Computed values

crystal & space group & system & functional & result \\
\hline
TiSiO4 & P-3m1, no. 164 & with the lattice vectors of GeSiO4 & DFT (PBEsol) & mh* (harmonic average over directions) 1.123 m_e \\
InGaTeSe & Ima2 & -1% uniaxial strain along [100] & DFT (r2SCAN) & largest In–ligand distance in the first coordination shell 3.598 Å; average transverse strain 0.283 % \\
In2Ga3AlP6 & P3m1, no. 156 & - & SevenNet-0+D3(BJ) (machine-learned potential) & enthalpy of formation -0.3 eV/atom \\
ordered In0.25Ga0.75As & Amm2, no. 38 & - & SevenNet-0 (machine-learned potential) & minimum optical phonon frequency ω_min at the Γ point (imaginary modes negative) 52.23 cm-1 \\